DFT results

Compound	Space group	Case	Method	Calculated E_g^dir [eV]
Au3TaSSe3	R3m, No. 160	-	DD-r2SCANH	1.968
Mg3HgTe4 (magnesium mercury telluride)	Pm, No. 6	in the Cd3HgTe4 lattice	HSE03	1.589
AgNCO	P21/m, No. 11	+2% (001) biaxial strain, out-of-plane dimension fixed	HSE06+D3	4.657
Cd2HfSnO6	R3	+1.5% biaxial strain in the (0001) plane	HSE	3.454